{"formula": "AgAuO2", "sg": "P-3m1, no. 164", "xc": "DFT (PBEsol)", "cell parameter a [Å]": 3.312, "c lattice constant [Å]": 5.633, "theoretical density [g/cm3]": 10.46, "mean nearest-neighbour (NN) spacing [Å]": 2.291}
{"formula": "Cd6PbS7", "sg": "R3m, no. 160", "xc": "r2SCAN meta-GGA", "theoretical minimum direct energy gap [eV]": 1.547}
{"formula": "NaGa4", "sg": "I4/mmm", "case": "-3.6% biaxial strain in the (001) plane", "xc": "PBE+D3(BJ)", "near-Fermi-level density of states (DOS, window half-width ≈ 0.2 eV) [states/eV per atom]": 0.187, "strain energy [meV/atom]": 18.37, "average in-plane normal stress (+ tensile, − compressive) [GPa]": -4.315}
{"formula": "rock-salt MgS", "sg": "Fm-3m", "xc": "PBE+D3(BJ)", "average high-frequency dielectric constant": 5.425, "orientationally averaged refractive index in the long-wavelength limit": 2.329, "Δn (n_e − n_o)": 0.000, "experiment": "electronic permittivity 5.1 (rock salt), refractive index 2.271 (B1, at 589 nm)"}
{"formula": "Au2GaLi4Pb", "sg": "R3m, no. 160", "xc": "PBEsol+D3(BJ)", "near-Fermi-level density of states (DOS, window half-width ≈ 0.2 eV) [states/eV per atom]": 0.290}
{"formula": "Mn3WZn4", "sg": "P4/mmm, no. 123", "xc": "DFT (PBEsol)", "volume [Å³/atom]": 13.3}
{"formula": "TiSnSSe3", "case": "sheet, -2% uniaxial strain along a shortest lattice vector", "xc": "HSE06 hybrid DFT", "theoretical energy band gap [eV]": 0.00}
{"formula": "MoPt2S8Sn", "sg": "Cm, no. 8", "xc": "HSE06 hybrid DFT", "theoretical energy band gap [eV]": 0.00}
{"formula": "Al4Ni3", "sg": "C2/m, no. 12", "case": "under uniaxial strain of +1% in the [010] direction", "xc": "DFT (PBEsol)", "near-Fermi-level density of states (DOS, window half-width ≈ 0.2 eV) [states/eV per atom]": 0.498}
{"formula": "GeSb2Se2Te2", "case": "freestanding sheet, biaxially strained in plane by +3.6%", "xc": "HSE06@PBE", "remark": "doubtful: the step to a band edge, which was taken from another method's bands, may not hold here", "theoretical minimum direct energy gap [eV]": 0.878}
{"formula": "CuTaZr", "sg": "I4mm, no. 107", "xc": "DFT (PBE)", "volume [Å³/atom]": 17.7}
{"formula": "AlCu", "sg": "Pm-3m, no. 221", "xc": "r2SCAN meta-GGA", "near-Fermi-level density of states (DOS, window half-width ≈ 0.2 eV) [states/eV per atom]": 0.287, "Fermi-surface average of v_F [10⁵ m/s]": 9.123, "energy relative to the C2/m phase [meV/atom]": 66.39}